First-principles data

crystal & space group & functional & result \\
\hline
Sc$_{6}$As$_{3}$PS$_{2}$ & No. 12 & r²SCAN & states at the Fermi level per eV per atom of its element (Sc 3d) 0.47; states at the Fermi level per eV per atom of its element (As 4s) 0.002; states at the Fermi level per eV per atom of its element (As 4p) 0.070; states at the Fermi level per eV per atom of its element (P 3p) 0.057; states at the Fermi level per eV per atom of its element (S 3p) 0.051 \\
Cs$_{3}$TlZn$_{2}$Br$_{8}$ & No. 164 & r2SCAN+rVV10 & computed least direct gap 4.06 eV; computed band gap with spin-orbit coupling 3.37 eV \\
Cm$_{4}$SiS$_{3}$ & No. 139 & r²SCAN & states at the Fermi level 0.38 per eV per atom \\
belovite-type NaSr$_{3}$Gd(PO$_{4}$)$_{3}$F & - & r²SCAN & field gradient Vzz (P) 1.05 ×10²¹ V/m²; field gradient's asymmetry (P) 0.74; field gradient Vzz (F) -0.71 ×10²¹ V/m²; field gradient's asymmetry (F) 0.00 \\
Ni$_{7}$Sn$_{2}$SiP$_{2}$ & No. 139 & r²SCAN & reflectance (450 nm) 58 %; reflectance (550 nm) 64 %; reflectance (633 nm) 63 %; reflectance (650 nm) 64 % \\
Ca$_{2}$Pd$_{4}$Sb$_{3}$As & No. 115 & r²SCAN & mean Bader charge (Ca) 1.47 e; mean Bader charge (Pd) -0.63 e; mean Bader charge (Sb) -0.04 e; mean Bader charge (As) -0.30 e \\
Eu$_{2}$Re$_{6}$S$_{11}$ & No. 167 & r²SCAN & nearest neighbours (Re–S) 2.38 Å; nearest neighbours (Eu–S) 2.97 Å \\
Na$_{2}$(IO$_{3}$)(OH) & No. 31 & r²SCAN & electron mass (along a) 0.90 m_e; electron mass (along c) 1.8 m_e; electron mass (along b) 3.7 m_e \\
Cu9O2(SeO3)4Cl6 & P1 & r2SCAN+U & largest spin moment within a sphere 0.71 μB \\
CsBaMg$_{2}$F$_{7}$ & No. 123 & r²SCAN & energy of formation -3.76 eV per atom \\
TaCoRuIr & No. 47 & r²SCAN & nearest neighbours (Co–Ir) 2.68 Å; nearest neighbours (Ta–Ru) 2.68 Å \\
ZrCuIn & No. 63 & r²SCAN & quadrupole coupling size (Cu) 3.31 MHz; highest NQR line (Cu) 1.81 MHz; field gradient Vzz (In) -9.64 ×10²¹ V/m²; field gradient's asymmetry (In) 0.50; quadrupole coupling size (In) 180 MHz; highest NQR line (In) 29.4 MHz \\
ScMg2Au2Zn2 & R-3m & r²SCAN & colour CIELAB (L*) 76; colour CIELAB (a*) 4; colour CIELAB (b*) 4; colour CIELAB (C*) 6 \\
Li$_{2}$ScNpF$_{8}$ & No. 5 & r²SCAN & energy of formation -3.85 eV per atom \\
SrAg$_{2}$ZnIn & No. 44 & r²SCAN & resistivity times mean free path along worst axis 20.5 ×10⁻¹⁶ Ω m² \\
Ba$_{3}$GaBi & No. 12 & r2SCAN+rVV10 & elastic constant (C44) 12.1 GPa; elastic constant (C55) 8.6 GPa; elastic constant (C66) 9.0 GPa; elastic constant (C15) -6.5 GPa; elastic constant (C25) -1.1 GPa; elastic constant (C35) -3.9 GPa \\